Calculated properties

Crystal & Symmetry & Method & Result \\
\hline
Cs3Li2ScBr8 & P-3m1 & r2SCAN + spin-orbit coupling & valence spin splitting 0.00 meV; valence spin splitting coefficient α 0.00 eV Å; conduction spin splitting 0.00 meV; conduction spin splitting coefficient α 0.00 eV Å \\
Na$_2$CuAlP$_2$ & Ibam & r2SCAN + spin-orbit coupling & valence spin splitting 0.00 meV; valence spin splitting coefficient α 0.00 eV Å; conduction spin splitting 0.00 meV; conduction spin splitting coefficient α 0.00 eV Å \\
C$_{16}$H$_{15}$NO & P1 & r2SCAN + spin-orbit coupling & valence spin splitting 0.00 meV; conduction spin splitting 0.00 meV \\
KBaRhF6 & F-43m & r2SCAN + spin-orbit coupling & valence spin splitting 0.00 meV; conduction spin splitting 0.00 meV \\
MgGaBO$_4$ & Cmcm & r2SCAN + spin-orbit coupling & valence spin splitting 0.00 meV; valence spin splitting coefficient α 0.00 eV Å; conduction spin splitting 0.00 meV; conduction spin splitting coefficient α 0.00 eV Å \\
C6H8N2O4 & P21/c & r2SCAN + spin-orbit coupling & valence spin splitting 0.00 meV; valence spin splitting coefficient α 0.00 eV Å; conduction spin splitting 0.00 meV; conduction spin splitting coefficient α 0.00 eV Å \\
thorium tellurite & P2$_1$/c & r2SCAN + spin-orbit coupling & valence spin splitting 0.00 meV; valence spin splitting coefficient α 0.00 eV Å; conduction spin splitting 0.00 meV; conduction spin splitting coefficient α 0.00 eV Å \\
Rb2InP & Amm2 & r2SCAN + spin-orbit coupling & valence spin splitting 7 meV; conduction spin splitting 15 meV; conduction spin splitting coefficient α 0.10 eV Å \\
TlBi(SO$_4$)$_2$ & R-3 & r2SCAN + spin-orbit coupling & valence spin splitting 0.00 meV; valence spin splitting coefficient α 0.00 eV Å; conduction spin splitting 0.00 meV; conduction spin splitting coefficient α 0.00 eV Å \\
ordered GeBr$_{0.5}$Cl$_{1.5}$ & C2/m & r2SCAN + spin-orbit coupling & valence spin splitting 0.00 meV; valence spin splitting coefficient α 0.00 eV Å; conduction spin splitting 0.00 meV; conduction spin splitting coefficient α 0.00 eV Å \\
Cs$_2$CdZn$_2$O$_4$ & C2/m & r2SCAN + spin-orbit coupling & valence spin splitting 0.00 meV; valence spin splitting coefficient α 0.00 eV Å; conduction spin splitting 0.00 meV; conduction spin splitting coefficient α 0.00 eV Å \\
Li$_2$InAlF$_6$ & Imm2 & r2SCAN + spin-orbit coupling & valence spin splitting 0.00 meV; conduction spin splitting 0.00 meV; conduction spin splitting coefficient α 0.10 eV Å \\
C$_5$H$_9$NO$_2$ & P2$_1$2$_1$2$_1$ & r2SCAN + spin-orbit coupling & valence spin splitting 0.00 meV; conduction spin splitting 0.00 meV \\
Na$_2$MgGeBr$_6$ & R3 & r2SCAN + spin-orbit coupling & valence spin splitting 14 meV; valence spin splitting coefficient α 0.10 eV Å; conduction spin splitting 0.00 meV; conduction spin splitting coefficient α 0.06 eV Å \\
Ca4TcN5 & I4 & r2SCAN + spin-orbit coupling & valence spin splitting 29 meV; valence spin splitting coefficient α 0.24 eV Å; conduction spin splitting 31 meV \\
BaZn(BO$_3$)F & P-6 & r2SCAN + spin-orbit coupling & valence spin splitting 26 meV; conduction spin splitting 0.00 meV \\